KBaNbS4 (#62) / r²SCAN+rVV10 / volume 28.5 A^3/atom
GdCo3Ga2 (P6/mmm) / DFT-r2SCAN / volume 14.9 A^3/atom
RbNaO (#129) / r²SCAN+rVV10 / net spin moment 0.00 Bohr magnetons per atom
La5AsS4 (#139) / DFT-PBEsol (remark: 100% if the elements aren't told apart) / relative area of the most exposed facet family in the Wulff construction 67 %
PbTi4(PO4)6 (R-3) / r²SCAN+rVV10 / volume 12.8 A^3/atom
Sr7W4O19 (001) surface (#12) / DFT-r2SCAN / surface energy 0.77 J/m²
Pr4CuS3 (#139) / DFT-r2SCAN (remark: 4f levels left out) / calculated energy gap 0.00 eV
TiTcN2 (#59) / DFT-r2SCAN / shear modulus μ 169 GPa / Young's modulus E 433 GPa
Si2TeS (Pmc21) / r²SCAN+D4 / volume 22.6 A^3/atom
barium magnesium fluoride (BaMgF4) (#36) / DFT-r2SCAN / shear modulus μ 34 GPa / Young's modulus E 86 GPa; vs experimental value: shear modulus 33.18 GPa (orthorhombic, 293 K, Hill average of single-crystal constants, ultrasonic pulse)
Fe2Pd6Cu (#69) / DFT-r2SCAN / max. atomic moment 3.50 μB / net magnetization 0.80 T / absolute spin polarisation at the Fermi level 56 % / ferromagnetic stabilization energy relative to the lowest competing magnetic order 25 meV per magnetic atom
Ti4NiAg (P4/mmm) / r²SCAN+rVV10 (remark: the magnetic order is undecided) / net spin moment 0.00 Bohr magnetons per atom
Cu2ZnSiSe3S (#8) / DFT-HSE06 / volume 20.6 A^3/atom
ZrNi15Sb4 (P2/c) / DFT-r2SCAN / net spin moment 0.00 Bohr magnetons per atom
chalcopyrite BeSiAs2 (#122) / DFT-r2SCAN / elongation ratio of the Wulff shape 1.02 / flatness of the Wulff construction 1 / relative area of the most exposed facet family in the Wulff construction 46 % / surface energy weighted by Wulff facet area fractions 1.049 J/m² / formation energy E_f of 5 nm NPs -0.136 eV/atom / degree of sphericity of the equilibrium crystal habit 0.94
AgZnInTe3 (#8) / r²SCAN+rVV10 / volume 31.7 A^3/atom
Sc2SbI2 (#166) / r²SCAN+rVV10 / elongation ratio of the Wulff shape 1 / flatness of the Wulff construction 4.07 / relative area of the most exposed facet family in the Wulff construction 64 % / surface energy weighted by Wulff facet area fractions 0.26 J/m² / formation energy E_f of 5 nm NPs -1.203 eV/atom / degree of sphericity of the equilibrium crystal habit 0.67
Ag2ZnIn2S5 (#20) / DFT-r2SCAN / volume 23.5 A^3/atom
Hf2SiC (10-11) surface (#194) / DFT-r2SCAN / workfunction 3.92 eV
Sr3V2O8 (R-3m), face: (0 0 1) / DFT-r2SCAN / surface energy weighted by Wulff facet area fractions 0.74 J/m² / relative area of the most exposed facet family in the Wulff construction 42 % / flatness of the Wulff construction 1.005 / elongation ratio of the Wulff shape 1 / degree of sphericity of the equilibrium crystal habit 0.95 / formation energy E_f of 5 nm NPs -3.044 eV/atom
FeCo3Al2 (P4/mmm), (102) surface / RPBE / workfunction 4.33 eV
Li4Mg (01-15) surface (#166) / DFT-r2SCAN / surface energy 0.56 J/m²
Ta2Ru (001) surface (#139) / DFT-r2SCAN / r²SCAN adsorption energy of H -0.595 eV
Hf2Ta3Ge4 (#14) / DFT-r2SCAN / net spin moment 0.00 Bohr magnetons per atom